Compound  Space group  Case  Functional  Remark  Result
ordered Sn<sub>0.375</sub>Si<sub>0.625</sub>  P3m1  neutral Sn vacancy (next to 1 Si and 3 Sn), Sn-rich limit, 32-atom supercell  DFT (LDA)  doubtful: it includes the strain energy of another functional's geometry  formation energy E<sub>f</sub> 1.0 eV
rock-salt NpP  -  Nb-for-Np substitution, substituted fraction x = 1/16  DFT (LDA)  -  substitutional energy -0.9 eV
Ta<sub>2</sub>NbMo<sub>2</sub>S<sub>10</sub>  P1  N-for-S substitution (site 5 of 10), substituted fraction x = 1/20  r²SCAN+D3(BJ)  -  substitutional energy 1.5 eV
LaSc<sub>2</sub>BiO<sub>6</sub>  Pmm2  neutral Sc vacancy, 30-site supercell  TASK  -  total spin magnetic moment of the cell 0.997 Bohr magnetons; max. atomic spin moment m<sub>s</sub> 0.548 Bohr magnetons
BaZnGa  P-6m2  Li-for-Ga substitution, substituted fraction x = 1/8  DFT-PBEsol  -  density of states N(E) averaged over approximately E<sub>F</sub> ± 0.4 eV 0.853 states/eV per atom
Nb<sub>3</sub>WSeTe<sub>7</sub>  Cm  Ta-for-Nb substitution (site 2 of 3), substituted fraction x = 1/9  BEEF-vdW  -  density of states N(E) averaged over approximately E<sub>F</sub> ± 0.4 eV 0.645 states/eV per atom
Ti2NiZn5  I4/mmm  (100) surface, 7.7 Å film  DFT-PBEsol  doubtful  net spin moment 0.2 μB/atom
ordered VSe<sub>0.5</sub>S<sub>0.5</sub>  Pmc2<sub>1</sub>  -  DFT-r2SCAN  -  ρ 5.939 g/cc; mean nearest-neighbour (NN) spacing 2.367 Å; unit-cell edge length a 3.300 Å; cell length b 5.870 Å; lattice parameter c 6.147 Å; avg. distance from S to its 6 NNs 2.511 Å